Computed values

wurtzite GaN (P63mc), Ca on Ga's site next to Cd on Ga's site, charge -1, spin 1/2, about Cs symmetry, nucleus: Ga with 4 N at 1.90 to 1.94 Å, 1.9 Å from the atom with the most spin, mean of 2 alike
functional: PBEsol on HSE06 geometries
quadrupole coupling eQVzz/h of ⁶⁹Ga: 9.26 MHz
net spin on the atom (in its Voronoi cell): -0.001 electrons

beta-gallia, gallium-site aluminum paired with gallium-site lithium, charge 0, spin 1, on the Ga site with 4 O at a mean 1.84 Å and the Ga site with 6 O at a mean 2.00 Å, about C1 symmetry, nucleus: Ga with 4 O at 1.81 to 1.90 Å, 4.69 Å from the atom with the most spin
functional: PBEsol on HSE06 geometries
quadrupole coupling eQVzz/h of ⁶⁹Ga: -19.7 MHz
net spin on the atom (in its Voronoi cell): -0.004 electrons

ordered Hf₀.₅Zr₀.₅O₂ (#7), hafnium-site gallium paired with hafnium-site titanium, polar orthorhombic phase, Hf and Zr in alternate (001) planes, charge 0, spin 1/2, about C1 symmetry, nucleus: Ga with 4 O at 1.90 to 1.97 Å, part of the defect, 2.81 Å from the atom with the most spin
functional: DFT-HSE06
remark: a lower, rearranged state exists
quadrupole coupling eQVzz/h of ⁶⁹Ga: 23.0 MHz
field-gradient asymmetry η: 0.36
net spin on the atom (in its Voronoi cell): 0.000 electrons
net s spin on the atom (in its PAW sphere): -0.001 electrons
net p spin on the atom (in its PAW sphere): -0.001 electrons